Task: estimate the r²SCAN+rVV10 result for one HF molecule in amorphous SiO2 (at one cell's bottleneck, in a ring of 7 Si and 7 O atoms, centred 2.22 Å from the nearest atom of the undisturbed glass, closest contact H to O 1.51 Å) (remark: not checked against measurements; a learned potential made the glass; one of the path's saddles is unconfirmed, so the barrier may be too low).
Answer: bottleneck energy of the easiest permeation path through the glass, relative to the permeant in vacuum 0.04 eV, energy barrier for diffusion along the easiest path through the glass (highest point minus lowest-energy site) 0.56 eV and permeation-barrier zero-point correction ΔE_ZPE 0.08 eV

Task: estimate the r²SCAN+rVV10 result for one H2O molecule in amorphous SiO2 with one OH group per six Si atoms (Si36O75H6 model) (single-cell bottleneck in a ring containing 7 silicon and 7 oxygen atoms, center-to-nearest-atom distance 2.25 Å in the pristine glass, closest approach 1.62 Å between H and O) (remark: not checked against measurements; the glass is a bond-switching model; a lower path may be missing).
Answer: bottleneck energy of the easiest permeation path through the glass, relative to the permeant in vacuum 0.33 eV, energy barrier for diffusion along the easiest path through the glass (highest point minus lowest-energy site) 1.18 eV and permeation-barrier zero-point correction ΔE_ZPE 0.13 eV

Q: What does rev-vdW-DF2 on r²SCAN+rVV10 geometries give for one NO molecule in organosilicate glass (SiCOH) with two methyl groups to three Si (modelled as Si27C18O45H54) (at one cell's bottleneck, centred 1.71 Å from the nearest atom of the undisturbed glass, closest contact O to H 2.52 Å) (remark: not checked against measurements; the glass is a bond-switching model; the search can miss sites where the gas takes an electron or reacts; what the saddle joins is unconfirmed; the top is approximate, as no saddle converged)?
A: The bottleneck energy of the easiest permeation path through the glass, relative to the permeant in vacuum is 0.17 eV and the energy barrier for diffusion along the easiest path through the glass (highest point minus lowest-energy site) is 0.43 eV.

Task: estimate the r²SCAN+rVV10 result for one Ar atom in hydrogenated amorphous silicon carbonitride (a-SiCN:H, 39 at.% H, Si36N22C28H54 cell) (at the migration bottleneck of one glass model, centred 1.81 Å from the nearest atom before gas insertion, tightest contact 2.62 Å from guest Ar to host H) (remark: not checked against measurements; the glass is a bond-switching model).
Answer: bottleneck energy of the easiest permeation path through the glass, relative to the permeant in vacuum 0.20 eV, energy barrier for diffusion along the easiest path through the glass (highest point minus lowest-energy site) 0.44 eV and permeation-barrier zero-point correction ΔE_ZPE 0.01 eV

Q: What does r²SCAN on r²SCAN+rVV10 geometries give for one Ne atom in amorphous phase of AlN (one cell's bottleneck, 4 Al/4 N ring, center 1.85 Å from nearest undisplaced glass atom, min. contact Ne–Al 1.99 Å) (remark: not checked against measurements; a learned potential made the glass; bonds of the glass change)?
A: The bottleneck energy of the easiest permeation path through the glass, relative to the permeant in vacuum is 4.15 eV.

Q: What does r²SCAN on r²SCAN+rVV10 geometries give for one CO molecule in borophosphosilicate glass (BPSG) with 3 B and 2 P atoms per 14 Si atoms (Si28B6P4O75 cell) (site: bottleneck of one cell, ring atoms: 7 Si, 1 B, 2 P, 10 O, center to nearest atom of undisturbed glass: 2.2 Å, closest contact: C–O 2.55 Å) (remark: not checked against measurements; the glass is a bond-switching model)?
A: The bottleneck energy of the easiest permeation path through the glass, relative to the permeant in vacuum is 1.57 eV and the energy barrier for diffusion along the easiest path through the glass (highest point minus lowest-energy site) is 1.61 eV.

Task: estimate the r²SCAN+rVV10 result for one HF molecule in hydrogenated amorphous carbon (a-C:H, 36 at.% H, C96H54 cell) (at the bottleneck of one cell, 27-membered C ring, centered 1.53 Å from the nearest atom of the unperturbed glass, shortest contact H–H 1.69 Å) (remark: not checked against measurements; the glass is a bond-switching model).
Answer: bottleneck energy of the easiest permeation path through the glass, relative to the permeant in vacuum 0.65 eV, energy barrier for diffusion along the easiest path through the glass (highest point minus lowest-energy site) 1.13 eV and permeation-barrier zero-point correction ΔE_ZPE 0.06 eV

Task: estimate the r²SCAN on r²SCAN+rVV10 geometries result for one Ar atom in amorphous phase of GeS2 (single-cell bottleneck in a ring containing 9 germanium and 9 sulfur atoms, center-to-nearest-atom distance 2.43 Å in the pristine glass, closest approach 3.12 Å between Ar and S) (remark: not checked against measurements; a learned potential made the glass; the top is approximate, as no saddle converged).
Answer: bottleneck energy of the easiest permeation path through the glass, relative to the permeant in vacuum 0.54 eV and energy barrier for diffusion along the easiest path through the glass (highest point minus lowest-energy site) 0.63 eV

Q: What does rev-vdW-DF2 on r²SCAN+rVV10 geometries give for one Ne atom in Si40C44H60 model of a-SiC:H at 42 at% H (bottleneck site of one supercell, within a ring formed by 11 Si and 11 C atoms, centred 1.62 Å from the closest atom of the undistorted network, shortest contact Ne···H = 2.01 Å) (remark: not checked against measurements; the glass is a bond-switching model)?
A: The bottleneck energy of the easiest permeation path through the glass, relative to the permeant in vacuum is 1.02 eV and the energy barrier for diffusion along the easiest path through the glass (highest point minus lowest-energy site) is 1.06 eV.

Task: estimate the PBE0-D3(BJ) on r²SCAN+rVV10 geometries result for one N2 molecule in non-crystalline SiBCN with 8 atom % H (represented by Si28B24N54C8H10) (at one cell's bottleneck, in a ring of 3 Si, 2 B, 1 C and 4 N atoms, centred 1.17 Å from the nearest atom of the undisturbed glass, closest contact N to N 2.26 Å) (remark: not checked against measurements; the glass is a bond-switching model; for the intact gas, which may also react with the glass; counted from a lower form of the glass).
Answer: bottleneck energy of the easiest permeation path through the glass, relative to the permeant in vacuum 4.10 eV and energy barrier for diffusion along the easiest path through the glass (highest point minus lowest-energy site) 4.30 eV

Q: What does r²SCAN on r²SCAN+rVV10 geometries give for one Kr atom in amorphous phase of Si2N2O (remark: not checked against measurements; a learned potential made the glass)?
A: The median permeation barrier over 5 cells (highest point on the lowest-barrier path through the glass, relative to the free gas) is 6.80 eV.

Q: What does rev-vdW-DF2 on r²SCAN+rVV10 geometries give for one He atom in amorphous phase of Si4O5N2 (remark: not checked against measurements; a learned potential made the glass)?
A: The median permeation barrier over 5 cells (highest point on the lowest-barrier path through the glass, relative to the free gas) is 0.41 eV and the median percolation barrier for diffusion through 5 glass cells, each measured from its deepest site is 0.47 eV.